Computed values

r2SCAN+rVV10 predicts that C5H9NOS (space group P21/c) has a distance between the nearest hydrogen and nitrogen atoms of 1.03 Å, a distance between the nearest carbon and hydrogen atoms of 1.09 Å, a distance between the nearest carbon and nitrogen atoms of 1.32 Å, a distance between the nearest carbon and oxygen atoms of 1.34 Å and a distance between the nearest carbon and sulfur atoms of 1.67 Å.

DFT-r2SCAN predicts that CsTc(O₂)₂NCl (space group P2₁2₁2₁, #19) has a shortest O–O distance of 1.42 Å, a distance between the nearest technetium and nitrogen atoms of 1.61 Å, a distance between the nearest technetium and chlorine atoms of 2.36 Å and a distance between the nearest cesium and oxygen atoms of 3.12 Å.

DFT-r2SCAN gives Cu₆AuZn (space group P6̄m2, #187) a shortest Cu–Cu distance of 2.51 Å, a distance between the nearest copper and gold atoms of 2.61 Å and a distance between the nearest copper and zinc atoms of 2.61 Å.

DFT-r2SCAN gives HfWSi (space group Pnma, #62) a distance between the nearest tungsten and silicon atoms of 2.51 Å and a distance between the nearest hafnium and silicon atoms of 2.71 Å.

DFT-r2SCAN predicts that Ti₅Rh₄Zn (space group P4/mmm, #123) has a distance between the nearest titanium and rhodium atoms of 2.67 Å and a distance between the nearest titanium and zinc atoms of 2.71 Å.

r2SCAN+rVV10 gives In₂Ta₃Se₆ (space group P6̄m2, #187) a distance between the nearest tantalum and selenium atoms of 2.58 Å and a distance between the nearest indium and selenium atoms of 3.21 Å.

r2SCAN+rVV10 predicts that Sr₂PdSi (space group R3m, #160) has a distance between the nearest palladium and silicon atoms of 2.48 Å, a distance between the nearest strontium and palladium atoms of 3.21 Å and a distance between the nearest strontium and silicon atoms of 3.21 Å.

DFT-r2SCAN predicts that TlHgAs₃S₆ (space group P2₁/c, #14) has a distance between the nearest arsenic and sulfur atoms of 2.18 Å, a distance between the nearest mercury and sulfur atoms of 2.41 Å and a distance between the nearest thallium and sulfur atoms of 3.11 Å.

DFT-r2SCAN predicts that Y₃Au₇Ge₄ (space group C2/m, #12) has a distance between the nearest gold and germanium atoms of 2.51 Å, a distance between the nearest yttrium and gold atoms of 3.08 Å and a distance between the nearest yttrium and germanium atoms of 3.08 Å.

r2SCAN+rVV10 predicts that Rb₂PaI₄Br₂ (space group C2/m, #12) has a distance between the nearest protactinium and bromine atoms of 2.77 Å, a distance between the nearest protactinium and iodine atoms of 3.04 Å and a distance between the nearest rubidium and bromine atoms of 3.46 Å.

DFT-r2SCAN gives Fe₂HfSi (space group Cmcm, #63) a distance between the nearest iron and silicon atoms of 2.34 Å and a distance between the nearest hafnium and silicon atoms of 2.69 Å.

DFT-r2SCAN predicts that ScTaGe (space group P4/nmm, #129) has a distance between the nearest tantalum and germanium atoms of 2.77 Å and a distance between the nearest scandium and germanium atoms of 2.84 Å.

r2SCAN+rVV10 predicts that C₄H₁₀BClN₂O (space group P1̄, #2) has a distance between the nearest hydrogen and nitrogen atoms of 1.04 Å, a distance between the nearest carbon and hydrogen atoms of 1.09 Å, a distance between the nearest carbon and nitrogen atoms of 1.16 Å, a distance between the nearest hydrogen and boron atoms of 1.20 Å, a distance between the nearest carbon and oxygen atoms of 1.43 Å and a distance between the nearest carbon and chlorine atoms of 1.80 Å.

DFT-r2SCAN predicts that Cu3B2P2O9(HPO4)(OH)2 (space group Cc) has a distance between the nearest hydrogen and oxygen atoms of 0.97 Å, a distance between the nearest boron and oxygen atoms of 1.44 Å, a distance between the nearest phosphorus and oxygen atoms of 1.51 Å and a distance between the nearest copper and oxygen atoms of 1.89 Å.

DFT-r2SCAN gives Ho₂Ni₂Sn (space group P4/mbm, #127) a shortest Ni–Ni distance of 2.47 Å, a distance between the nearest holmium and nickel atoms of 2.79 Å and a distance between the nearest nickel and tin atoms of 2.90 Å.

DFT-r2SCAN gives HfNiPdAl (space group P63mc) a distance between the nearest nickel and aluminum atoms of 2.47 Å, a distance between the nearest palladium and aluminum atoms of 2.54 Å and a distance between the nearest hafnium and palladium atoms of 2.76 Å.

DFT-r2SCAN gives W3BC (space group Cmcm) a distance between the nearest tungsten and carbon atoms of 2.09 Å and a distance between the nearest tungsten and boron atoms of 2.20 Å.

r2SCAN+rVV10 gives Rb₃SiS₃ (space group C2/m, #12) a distance between the nearest silicon and sulfur atoms of 2.15 Å and a distance between the nearest rubidium and sulfur atoms of 3.26 Å.

DFT-r2SCAN predicts that CaBi₂O(PO₄)₂ (space group Pnma, #62) has a distance between the nearest phosphorus and oxygen atoms of 1.52 Å, a distance between the nearest bismuth and oxygen atoms of 2.15 Å and a distance between the nearest calcium and oxygen atoms of 2.31 Å.

r2SCAN+rVV10 gives Tl₂CuPaSe₄ (space group P2/m, #10) a distance between the nearest copper and selenium atoms of 2.54 Å, a distance between the nearest protactinium and selenium atoms of 2.68 Å and a distance between the nearest thallium and selenium atoms of 3.21 Å.

r2SCAN+rVV10 gives C₁₉H₁₃IN₂O₂ (space group P2₁, #4) a distance between the nearest carbon and hydrogen atoms of 1.08 Å, a distance between the nearest carbon and oxygen atoms of 1.21 Å, a distance between the nearest carbon and nitrogen atoms of 1.30 Å, a shortest C–C distance of 1.37 Å and a distance between the nearest carbon and iodine atoms of 2.10 Å.

DFT-r2SCAN predicts that Y₃Ag₂ (space group Pbam, #55) has a shortest Ag–Ag distance of 2.96 Å and a distance between the nearest yttrium and silver atoms of 2.99 Å.

DFT-r2SCAN predicts that Y₂Pd₉Sb (space group P4/mmm, #123) has a shortest Pd–Pd distance of 2.81 Å, a distance between the nearest palladium and antimony atoms of 2.81 Å and a distance between the nearest yttrium and palladium atoms of 2.87 Å.

r2SCAN+rVV10 predicts that La₂NiSiI₂ (space group P3m1, #156) has a distance between the nearest nickel and silicon atoms of 2.45 Å, a distance between the nearest lanthanum and nickel atoms of 3.06 Å, a distance between the nearest lanthanum and silicon atoms of 3.07 Å and a distance between the nearest lanthanum and iodine atoms of 3.29 Å.

r2SCAN+rVV10 predicts that La₃PtSb (space group Pnma, #62) has a distance between the nearest lanthanum and platinum atoms of 2.95 Å and a distance between the nearest lanthanum and antimony atoms of 3.20 Å.

r2SCAN+U gives Ca2ZnMnO5 (space group Cmc21) a distance between the nearest manganese and oxygen atoms of 1.86 Å, a distance between the nearest zinc and oxygen atoms of 1.87 Å and a distance between the nearest calcium and oxygen atoms of 2.28 Å.

DFT-r2SCAN predicts that HgMn(SeCN)₄ (space group I4̄, #82) has a distance between the nearest carbon and nitrogen atoms of 1.17 Å, a distance between the nearest carbon and selenium atoms of 1.79 Å, a distance between the nearest manganese and nitrogen atoms of 2.03 Å and a distance between the nearest mercury and selenium atoms of 2.71 Å.

DFT-r2SCAN predicts that Ti3Pd4Sn (space group Pmma) has a distance between the nearest titanium and palladium atoms of 2.71 Å and a distance between the nearest palladium and tin atoms of 2.82 Å.

DFT-r2SCAN predicts that Mg₅PtAu₂ (space group Pbam, #55) has a distance between the nearest magnesium and platinum atoms of 2.66 Å and a distance between the nearest magnesium and gold atoms of 2.75 Å.

DFT-r2SCAN predicts that Mn₂GaCr₃Se₈ (space group R3̄m, #166) has a distance between the nearest manganese and selenium atoms of 2.50 Å, a distance between the nearest chromium and selenium atoms of 2.55 Å and a distance between the nearest gallium and selenium atoms of 2.59 Å.

DFT-r2SCAN gives LaAgGa (space group C2/m) a shortest Ga–Ga distance of 2.51 Å, a distance between the nearest silver and gallium atoms of 2.70 Å and a distance between the nearest lanthanum and silver atoms of 3.19 Å.

DFT-r2SCAN gives ordered Sr₀.₂₅Ca₀.₇₅S (space group P4/mmm, #123) a distance between the nearest calcium and sulfur atoms of 2.82 Å and a distance between the nearest strontium and sulfur atoms of 2.90 Å.